When FeCd2Ag in P4/mmm, no. 123 is calculated with MACE-MPA-0 (machine-learned potential), the B_0 is 82 GPa.
When Pt2GeSi in Fm-3m is calculated with PBEsol (remark: without LO-TO splitting), the maximum zone-center phonon frequency (no LO-TO splitting) is 192 cm^-1.
We ran LDA on NiCuIn4 in P4/mmm, no. 123 (remark: without LO-TO splitting) and found that its maximum zone-center phonon frequency (no LO-TO splitting) is 208 cm^-1.
When CsScCdF6 in P312, no. 149 is calculated with GAM, the electron effective mass m* is 0.65 m_0.
We ran r2SCAN on Ni2HfGe2 in I4/mmm, no. 139 and found that its ρ(300 K) is 20 μΩ-cm.
When tiemannite (HgSe) ((110) biaxial strain, ε = -1%) is calculated with PBEsol+D3, the lowest optical-branch frequency at the BZ center (negative for an imaginary mode) is 138.2 cm^-1.
When Na2CaMgAs2 in P-4m2, no. 115 is calculated with HISS, the average volume per atom is 26 Å³/atom.
We ran rVV10 on TaPtS3Se in P3m1, no. 156 and found that its density of states within about 0.2 eV of the Fermi energy is 0.767 states/eV per atom.
We ran rVV10 on MgNbVO2F8 in Cm, no. 8 (remark: without LO-TO splitting) and found that its maximum zone-center phonon frequency (no LO-TO splitting) is 1065 cm^-1.
When TaCoGe in P6_3mc, no. 186 is calculated with HSE06, the theoretical band gap is 0.0 eV.
When BaZrO3 in I4/mcm (+3% shear strain between [110] and [001]) is calculated with r2SCAN, the ⟨d_NN⟩ is 2.263 Å, the smallest first-neighbour distance of zirconium is 2.104 Å and the maximum first-shell bond length around zirconium is 2.105 Å.
When ilmenite ZnSnO3 (under uniaxial strain of +2.4% in the [0001] direction) is calculated with WC, the lowest optical-branch frequency at the BZ center (negative for an imaginary mode) is 108.4 cm^-1.